Mo(CO)₆ adsorbed on the α-quartz SiO₂ (0001) surface (9.7 geminal silanols nm⁻²), coverage 0.70 × 10¹⁴ cm⁻², molecular state
functional: CCSD(T)-corrected RPA+rSE//r2SCAN+rVV10
remark: not checked against measurements
adsorption energy (negative if bound): -0.50 eV

otherwise clean Ru(0001) slab with adsorbed Hf(N(CH3)2)4, intact molecule, surface coverage 0.99 nm^-2
functional: rev-vdW-DF2
remark: the same calculation in r2SCAN+rVV10 missed its lab check
adsorption energy (negative if bound): -3.34 eV

MeOH adsorbed on bare monoclinic ZrO2(-111), intact molecule, surface coverage 0.75 nm^-2
functional: r2SCAN+rVV10
adsorption energy (negative if bound): -1.44 eV

AlHF<sub>2</sub> on the mixed aluminum/nickel-terminated NiAl (110) surface
functional: r2SCAN+rVV10//rev-vdW-DF2
remark: the same calculation in rev-vdW-DF2 missed its lab check
adsorption energy E<sub>ads</sub> (negative = bound): -2.33 eV
formation energy relative to Al(s), HF(g) and H<sub>2</sub>(g): -4.50 eV

cyclic C(CHCH<sub>3</sub>)CHCHCHCH adsorbed on the Ni(111) surface
functional: optB88-vdW//rev-vdW-DF2
remark: the same calculation in rev-vdW-DF2 missed its lab check
adsorption energy E<sub>ads</sub> (negative = bound): -2.71 eV
formation energy referenced to gas-phase CH<sub>4</sub> and H<sub>2</sub>: 5.51 eV

CO on Rh(211) with 15.0 preadsorbed O atoms per nm², 1.07 nm² surface supercell
functional: rev-vdW-DF2
remark: this method missed its lab check on clean surfaces; an adsorbed state may be short-lived; the search may have missed a lower arrangement of the layer
adsorption energy E<sub>ads</sub> (negative = bound): -1.04 eV
coverage-induced change in adsorption energy from the clean surface (positive if weaker): 1.13 eV

SiH3(NMe2) adsorbed on hydroxylated monoclinic HfO2(-111), with 2.3 terminal OH and 2.3 bridging OH per nm², intact molecule, surface coverage 0.76 nm^-2
functional: rev-vdW-DF2//r2SCAN+rVV10
remark: not checked against measurements
adsorption energy (negative if bound): -1.10 eV

Bi(NMe2)3 adsorbed on hydroxylated α-Al2O3(0001), with 15.3 bridging OH per nm², coverage 0.73 per nm², intact
functional: ωB97M-V//r2SCAN+rVV10
remark: not checked against measurements
adsorption energy (negative if bound): -1.24 eV